Simulation summary

## FePt2Ga (space group I4/mmm), +2% uniaxial strain along [001], other dimensions held
DFT (PBEsol) results
average nearest-neighbor distance: 2.701 Å
smallest first-neighbour distance of platinum: 2.701 Å
maximum first-shell bond length around platinum: 2.758 Å

## tetragonal CuCaOSe (space group No. 129), cell parameters taken from CaCuOTe
DFT (r2SCAN) results
average nearest-neighbor distance: 2.313 Å
mean bond length between the Se site and its 5 nearest neighbours: 2.744 Å

## tetragonal Pt2Fe3 (space group No. 139), cell parameters taken from Fe3Co2
DFT (PBEsol) results
average nearest-neighbor distance: 2.356 Å
mean bond length between the Pt site and its 8 nearest neighbours: 2.549 Å

## W2GeSn3 (space group Cm), +2.25% shear strain between [010] and [001]
DFT (r2SCAN) results
average nearest-neighbor distance: 2.771 Å
smallest first-neighbour distance of germanium: 2.704 Å
maximum first-shell bond length around germanium: 3.016 Å

## Ga4TeSe3 (space group Cm), +2.4% uniaxial strain along [010], other dimensions held
r2SCAN+D3(BJ) results
average nearest-neighbor distance: 2.473 Å
smallest first-neighbour distance of tellurium: 2.629 Å
maximum first-shell bond length around tellurium: 2.647 Å

## RuAg6Pd2 (space group Immm), on the lattice of RuPd2Pt6
DFT (r2SCAN) results
average nearest-neighbor distance: 2.736 Å
mean bond length between the Ag site and its 12 nearest neighbours: 2.772 Å

## tetragonal Ga2Ti2Fe (space group No. 127), (001) biaxial strain, ε∥ = +3%, ε⊥ = 0
DFT (PBEsol) results
average nearest-neighbor distance: 2.537 Å
smallest first-neighbour distance of gallium: 2.521 Å
maximum first-shell bond length around gallium: 2.701 Å

## Sr3TiGeO7 (space group I4mm), on the lattice of Sr3TiSnO7
hybrid DFT (HSE06) results
average nearest-neighbor distance: 2.117 Å
mean bond length between the Ge site and its 6 nearest neighbours: 1.954 Å

## tetragonal IrHf2Si2 (space group No. 127), applied [100]–[001] shear of +3%
DFT (r2SCAN) results
average nearest-neighbor distance: 2.505 Å
smallest first-neighbour distance of hafnium: 2.679 Å
maximum first-shell bond length around hafnium: 3.273 Å

## TiSnS2Se2, atomically thin sheet
DFT (PBEsol) results
average nearest-neighbor distance: 2.496 Å
distance between the outermost atomic planes: 3.180 Å
a: 3.508 Å
lattice parameter b: 6.374 Å
mean bond length between the Ti site and its 6 nearest neighbours: 2.518 Å

## monoclinic ReSnNb2Se8 (space group No. 8), uniaxial [010] strain of +2.25%, laterally clamped
r2SCAN+rVV10 results
average nearest-neighbor distance: 2.584 Å
smallest first-neighbour distance of selenium: 2.503 Å
maximum first-shell bond length around selenium: 2.747 Å

## rhombohedral GaInSSe (space group No. 160), (0001) biaxial strain, ε∥ = +1.6%, ε⊥ = 0
HSE06+D3 results
average nearest-neighbor distance: 2.506 Å
smallest first-neighbour distance of gallium: 2.419 Å
maximum first-shell bond length around gallium: 2.634 Å

## Sc2Ir3PdSi4 (space group P-4m2), on the lattice of La2Ir3PdSi4
DFT (PBEsol) results
average nearest-neighbor distance: 2.554 Å
mean bond length between the Sc site and its 16 nearest neighbours: 3.226 Å

## cubic Mo3Sb (space group No. 223), (001) biaxial strain, ε∥ = +3%, ε⊥ = 0
DFT (r2SCAN) results
average nearest-neighbor distance: 2.658 Å
smallest first-neighbour distance of antimony: 2.869 Å
maximum first-shell bond length around antimony: 2.930 Å

## monoclinic C4H3IN2 (space group No. 14), cell parameters taken from C4H3BrN2
rVV10 results
average nearest-neighbor distance: 1.274 Å
mean first-shell distance ⟨R⟩ for the I site: 2.106 Å

## tetragonal FeRu2V5 (space group No. 139), uniaxial [001] strain of +2%, laterally clamped
DFT (r2SCAN) results
average nearest-neighbor distance: 2.545 Å
smallest first-neighbour distance of vanadium: 2.529 Å
maximum first-shell bond length around vanadium: 3.150 Å

## monoclinic MoTi3Si4 (space group No. 6), (001) biaxial strain, ε∥ = -4.5%, ε⊥ = 0
DFT (r2SCAN) results
average nearest-neighbor distance: 2.373 Å
smallest first-neighbour distance of titanium: 2.427 Å
maximum first-shell bond length around titanium: 2.693 Å

## sinoite (Si2N2O), applied [100]–[001] shear of +3.6%
hybrid DFT (HSE06) results
average nearest-neighbor distance: 1.661 Å
smallest first-neighbour distance of oxygen: 1.622 Å
maximum first-shell bond length around oxygen: 1.623 Å

## cubic AlCo2Mo (space group No. 225), collinear uudd ordering
DFT (PBEsol) results
average nearest-neighbor distance: 2.518 Å

## cubic NbTi3N (space group No. 221), cell parameters taken from Hf3NbN
DFT (r2SCAN) results
average nearest-neighbor distance: 2.402 Å
mean bond length between the Ti site and its 2 nearest neighbours: 2.218 Å

## trigonal NiTe2O6F2 (space group No. 147), cell parameters taken from PtTe2O6F2
r2SCAN+rVV10 results
average nearest-neighbor distance: 1.939 Å
mean bond length between the Ni site and its 6 nearest neighbours: 2.103 Å

## triclinic Cd2Pb4O4BrCl3 (space group No. 1), (010) biaxial strain, ε∥ = +1.5%, ε⊥ = 0
r2SCAN+rVV10 results
average nearest-neighbor distance: 2.378 Å
smallest first-neighbour distance of oxygen: 2.171 Å
maximum first-shell bond length around oxygen: 2.360 Å

## C12H12Br2Cl2AuN2 (space group P-1), +2.4% uniaxial strain along [100], other dimensions held
r2SCAN+D3(BJ) results
average nearest-neighbor distance: 1.312 Å
smallest first-neighbour distance of chlorine: 1.721 Å
maximum first-shell bond length around chlorine: 1.721 Å

## tetradymite-type Sb2SeTe2 (space group No. 166), applied [1-100]–[0001] shear of +5.4%
HSE06+D3 results
average nearest-neighbor distance: 2.961 Å
smallest first-neighbour distance of selenium: 2.986 Å
maximum first-shell bond length around selenium: 2.991 Å